Simulation summary

Q: What does HSE06 give for H$_{\mathrm{i}}$ in ilmenite-type CuVO$_{3}$ (R$\bar{3}$)?
A: The (+/0) donor level above the valence band is 0.39 eV and the (+/0) donor level below the conduction band is 1.07 eV.

Q: What does DD-RSH-CAM give for N$_{\mathrm{C}}$ in calcium carbide (CaC$_{2}$) (I4/mmm)?
A: The (+/0) donor level above the valence band is 3.85 eV and the (+/0) donor level below the conduction band is 0.07 eV.

Q: What does PBE0 give for N on O's site next to a vacancy of O in alpha-Al2O3 (R-3c) (remark: at or just beyond a band edge in HSE06)?
A: The (-/3-) transition level above the valence band is 8.61 eV and the (-/3-) transition level below the conduction band is 0.24 eV.

Task: estimate the r²SCAN with HSE06 band edges result for V$_{\mathrm{S}}$ in LaAg$_{3}$P$_{2}$S$_{8}$ (C2/c) (8f site, fractional coordinates 0.13, 0.05, 0.02) (remark: further charges may be stable).
Answer: (2+/+) double donor level above the valence band 0.33 eV, (2+/+) double donor level below the conduction band 2.71 eV, (+/0) donor level above the valence band 0.35 eV and (+/0) donor level below the conduction band 2.69 eV

Task: estimate the HSE06 result for Ni$_{\mathrm{Cu}}$ in ordered CuGaSe$_{1.5}$S$_{0.5}$ (C2).
Answer: (+/0) donor level above the valence band 0.37 eV and (+/0) donor level below the conduction band 1.17 eV

Task: estimate the HSE06 result for Al on Ti's site in TiSnO4 (I41md) (remark: further charges may be stable).
Answer: (0/-) acceptor level above the valence band 0.41 eV and (0/-) acceptor level below the conduction band 3.02 eV

Q: What does r²SCAN+rVV10 with HSE06 band edges give for Fe$_{\mathrm{Sb}}$ in antimony selenide (Sb$_{2}$Se$_{3}$) (C2/m) (Wyckoff 4i, at 0.3 0 0.86 in direct coordinates)?
A: The (0/-) acceptor level above the valence band is 0.50 eV and the (0/-) acceptor level below the conduction band is 0.33 eV.

Task: estimate the PBE0 result for Ag$_{\mathrm{Zn}}$ in B4 zinc oxide.
Answer: (+/0) donor level above the valence band 0.62 eV and (0/-) acceptor level above the valence band 1.50 eV
Measurements on ZnO (P63mc) find a defect level above the valence band of 200 meV, or 0.2 eV (for Ag, acceptor, on Zn site).

Q: What does r²SCAN+rVV10 with HSE06 band edges give for Pb$_{\mathrm{Bi}}$ in Bi$_{6}$TeO$_{12}$ (R$\bar{3}$) (remark: further charges may be stable)?
A: The (+/-) transition level above the valence band is 1.11 eV and the (+/-) transition level below the conduction band is 2.42 eV.

Task: estimate the DD-RSH-CAM result for In on Cd's site in CdZnSe2 (P-4m2).
Answer: (+/0) donor level above the valence band 2.37 eV and (+/0) donor level below the conduction band 0.02 eV

Q: What does HSE06 give for N$_{\mathrm{S}}$ in ordered Hf$_{0.75}$Zr$_{0.25}$S$_{2}$ (R$\bar{3}$m) (Wyckoff position 18h (0.17, 0.83, 0.09)) (remark: further charges may be stable)?
A: The (+/-) transition level above the valence band is 0.11 eV and the (+/-) transition level below the conduction band is 1.59 eV.

Q: What does DD-RSH-CAM give for Li$_{\mathrm{Mg}}$ in Mg$_{2}$Al$_{2}$Se$_{5}$ (P$\bar{3}$m1) (remark: further charges may be stable)?
A: The (0/-) acceptor level above the valence band is 0.60 eV and the (0/-) acceptor level below the conduction band is 2.11 eV.

Q: What does r²SCAN with HSE06 band edges give for N$_{\mathrm{O}}$ in strontium titanate (SrTiO$_{3}$) (P4mm) (Wyckoff position 1b at (0.5, 0.5, 0.02)) (remark: further charges may be stable; By its imaginary polar vibration the perfect crystal would distort at 0 K, and these numbers are for the undistorted form)?
A: The (3+/2+) triple donor level above the valence band is 1.01 eV, the (3+/2+) triple donor level below the conduction band is 2.35 eV, the (2+/-) transition level above the valence band is 1.39 eV and the (2+/-) transition level below the conduction band is 1.96 eV.

Q: What does r²SCAN+rVV10 with HSE06 band edges give for Li$_{\mathrm{Cd}}$ in stannite Ag$_{2}$CdGeSe$_{4}$?
A: The (0/-) acceptor level above the valence band is 0.05 eV and the (0/-) acceptor level below the conduction band is 0.82 eV.

Q: What does HSE06 give for Fe$_{\mathrm{Zn}}$ in ordered Cd$_{0.5}$Zn$_{0.5}$SiP$_{2}$ (I$\bar{4}$)?
A: The (+/0) donor level above the valence band is 0.07 eV, the (+/0) donor level below the conduction band is 2.06 eV, the (0/-) acceptor level above the valence band is 1.77 eV and the (0/-) acceptor level below the conduction band is 0.36 eV.

Q: What does HSE06 give for Li on Sr's site in Sr2ZnS3 (Pnma) (site 4c at 0.24 0.25 0.96) (remark: further charges may be stable)?
A: The (+/-) transition level above the valence band is 0.57 eV and the (+/-) transition level below the conduction band is 2.81 eV.

Q: What does HSE06 give for As on N's site next to C on N's site in wurtzite GaN (P63mc)?
A: The (0/-) acceptor level above the valence band is 1.44 eV and the (0/-) acceptor level below the conduction band is 1.75 eV.

Task: estimate the r²SCAN+rVV10 with HSE06 band edges result for P$_{\mathrm{Se}}$ in CdIn$_{4}$P$_{4}$Se (R3m).
Answer: (0/-) acceptor level above the valence band 0.06 eV and (0/-) acceptor level below the conduction band 1.19 eV

Q: What does r²SCAN with HSE06 band edges give for Li$_{\mathrm{Zn}}$ in brannerite-type zinc metavanadate (C2/m)?
A: The (3+/2+) triple donor level above the valence band is 0.07 eV and the (3+/2+) triple donor level below the conduction band is 3.75 eV.

Q: What does HSE06 give for Ag$_{\mathrm{i}}$ in alpha-silver antimony sulfide (C2/c)?
A: The (+/-) transition level above the valence band is 1.47 eV and the (+/-) transition level below the conduction band is 0.65 eV.

Task: estimate the HSE06 result for Mg$_{\mathrm{Al}}$ in monoclinic YAM (crystallographic site 4e, x/a = 0.09, y/b = 0.68, z/c = 0.38).
Answer: (+/-) transition level above the valence band 1.13 eV and (+/-) transition level below the conduction band 5.00 eV

Q: What does HSE06 give for V$_{\mathrm{O}}$ in HgCd$_{2}$O$_{3}$ (R$\bar{3}$m) (Wyckoff position 3b at (0, 0, 0.5)) (remark: further charges may be stable)?
A: The (2+/+) double donor level above the valence band is 1.24 eV, the (2+/+) double donor level below the conduction band is 0.07 eV, the (+/0) donor level above the valence band is 1.30 eV and the (+/0) donor level below the conduction band is 0.02 eV.

Task: estimate the DD-RSH-CAM result for S$_{\mathrm{Se}}$ in ordered CdSe$_{0.5}$S$_{0.5}$ (P$\bar{4}$m2) (remark: further charges may be stable).
Answer: (2+/0) transition level above the valence band 0.01 eV and (2+/0) transition level below the conduction band 2.25 eV

Q: What does r2SCAN give for the Si$_{\mathrm{B}}$–Mg$_{\mathrm{B}}$ center in c-boron nitride (remark: at or just beyond a band edge in HSE06)?
A: The (0/2-) transition level above the valence band is 5.44 eV.

Task: estimate the HSE06 result for the Zn$_{\mathrm{Al}}$–Li$_{\mathrm{Al}}$ center in wurtzite aluminum nitride.
Answer: (2-/3-) triple acceptor level above the valence band 2.73 eV and (2-/3-) triple acceptor level below the conduction band 2.87 eV

Q: What does r²SCAN with HSE06 band edges give for N$_{\mathrm{O}}$ in Sr$_{2}$CuO$_{2}$Br (R$\bar{3}$m)?
A: The (+/0) donor level above the valence band is 1.05 eV, the (+/0) donor level below the conduction band is 3.13 eV, the (0/-) acceptor level above the valence band is 2.38 eV and the (0/-) acceptor level below the conduction band is 1.80 eV.

Task: estimate the r²SCAN with HSE06 band edges result for H$_{\mathrm{i}}$ in zinc oxysulfate (Zn$_{3}$O(SO$_{4}$)$_{2}$) (P2$_{1}$/m).
Answer: (+/-) transition level above the valence band 3.87 eV and (+/-) transition level below the conduction band 1.75 eV

Q: What does r2SCAN give for the P$_{\mathrm{Ge}}$–As$_{\mathrm{Si}}$ center in zinc-blende Si$_{0.5}$Ge$_{0.5}$ (atomically ordered alloy) (remark: As_Si–P_Ge(+2) can rearrange into a lower defect; As_Si–P_Ge can rearrange into a lower defect)?
A: The (2+/+) double donor level above the valence band is 0.07 eV.

Q: What does HSE06 give for Cu on In's site in Cu2InAlS4 (I-42m)?
A: The (-/2-) double acceptor level above the valence band is 1.16 eV and the (-/2-) double acceptor level below the conduction band is 0.60 eV.

Q: What does HSE06 give for Fe$_{\mathrm{Nb}}$ in Sr$_{2}$GaNbO$_{6}$ (I4/m) (remark: further charges may be stable)?
A: The (2-/3-) triple acceptor level above the valence band is 4.27 eV and the (2-/3-) triple acceptor level below the conduction band is 0.69 eV.

Task: estimate the r2SCAN result for the V$_{\mathrm{O}}$–C$_{\mathrm{O}}$ center in m-hafnium oxide.
Answer: (4+/0) transition level above the valence band 1.69 eV, (0/-) acceptor level above the valence band 3.73 eV and (-/2-) double acceptor level above the valence band 4.08 eV

Task: estimate the r²SCAN with HSE06 band edges result for H$_{\mathrm{i}}$ in beta-boron oxide.
Answer: (+/-) transition level above the valence band 5.30 eV and (+/-) transition level below the conduction band 5.34 eV